r2SCAN ΔSCF on r2SCAN+rVV10 geometries gives a C atom (in C2H5; bonded to 2 H and C, and to Si of the surface) of reacted AlEt3 (split into C4H10AlF (with F from the slab, on F) and C2H5 (on Si)) on β-Si3N4(0001) with 6.0 F and 6.0 NH per nm² (coverage 0.67 per nm²) (remark: not checked against measurements; other products may be lower) a C 1s binding energy minus that of C with bonds to 2 H, C and Al in triethylaluminium vapour of -0.01 eV, an initial-state contribution to the C 1s core-level shift relative to C bonded to 2 H, C and Al in gaseous AlEt3 of 1.06 eV and a final-state term of the C 1s CLS (total minus initial-state part) relative to C bonded to 2 H, C and Al in gaseous AlEt3 of -1.07 eV.
PBEsol ΔSCF on r2SCAN+rVV10 geometries predicts that a C atom (bonded to H, 2 C and Pt, and to W of the surface) of intact adsorbed Pt(MeCp)Me3 on pristine W(110) (coverage 0.88 per nm²) (remark: not checked against measurements; partly dissociated, with a bond stretched by over 18%; at best metastable, as a reacted form is lower) has a core-level C 1s binding-energy shift (relative to C bonded to H, 2 C and Pt in gaseous Pt(MeCp)Me3, 1.41, 1.43 and 2.33 Å from its heavy neighbours, after adding the adsorbate-free surface's work function) of -1.08 eV.
PBEsol ΔSCF on r2SCAN+rVV10 geometries predicts that a C atom (bonded to 2 N, and to Co of the surface) of intact adsorbed 1,3-dimethylimidazol-2-ylidene on bare Co(0001) (coverage 1.19 per nm²) (remark: not checked against measurements) has a core-level C 1s binding-energy shift (relative to C bonded to 2 N in gaseous IMe, after adding the adsorbate-free surface's work function) of 0.63 eV.
r2SCAN ΔSCF on r2SCAN+rVV10 geometries predicts that a C atom (bonded to H and 2 C) of intact adsorbed hexafluoroacetylacetone (enol) on bare InP(110) (coverage 0.68 per nm²) (remark: not checked against measurements) has a C 1s binding energy shift vs. C bound to H and 2 C in gaseous hexafluoroacetylacetone of -2.73 eV, an initial-state part of the C 1s shift (relative to C bonded to H and 2 C in gaseous Hhfac) of -0.80 eV and a final-state (screening) part of the C 1s shift (relative to C bonded to H and 2 C in gaseous Hhfac) of -1.93 eV.
PBEsol ΔSCF on r2SCAN+rVV10 geometries predicts that a C atom (bonded to 3 H and Al; one of 2 alike) of intact adsorbed AlMe2(OiPr) on clean GaAs(110) surface (coverage 0.74 per nm²) (remark: not checked against measurements) has a C 1s BE shift from the gas-phase DMAI value for C with bonds to 3 H and Al of -1.39 eV.
PBEsol ΔSCF on r2SCAN+rVV10 geometries predicts that a C atom (bonded to H and 2 C; one of 5 alike) of intact adsorbed SiPh(OMe)3 on dehydrated amorphous SiO₂ with strained, exposed Si sites and 1.4 free OH/nm² (coverage 0.69 per nm²) (remark: not checked against measurements; one small patch, and a learned potential made the glass; the surface is metastable, as it has a lower form; at best metastable, as a reacted form is lower) has a core-level C 1s binding-energy shift (relative to C bonded to H and 2 C in gaseous SiPh(OMe)3, a mean over 5 such atoms) of 0.68 eV.
HSE06 ΔSCF on r2SCAN+rVV10 geometries gives a C atom (in C2H7HfNO; bonded to 3 H and N; one of 2 alike) of the adsorbed product of the step (O)2Hf(NMe2)2* + H2O → (O)2Hf(NMe2)(OH)* + HNMe2 (earlier: Hf(NMe2)4 binds at O-H and loses NMe2 as HNMe2, then the grafted group loses NMe2 as HNMe2 to another O-H) on hydroxyl-covered monoclinic HfO₂(1̄11) with OH densities of 2.3 nm⁻² (terminal) and 2.3 nm⁻² (bridging) (coverage 0.76 per nm²) (remark: not checked against measurements; the product may have lower forms) a C 1s core-level shift (CLS) vs. C bonded to 3 H and N in gas-phase TDMAH, averaged over 8 such atoms of -0.39 eV.
CCSD(T) with a fixed core hole on r2SCAN+rVV10 geometries predicts that a C atom (bonded to 2 H and 2 C; C-C 1.52 Å) of gaseous butanal (isolated molecule) has a C 1s core-level shift with respect to C bound to 4 H atoms in gaseous CH₄ of -0.03 eV.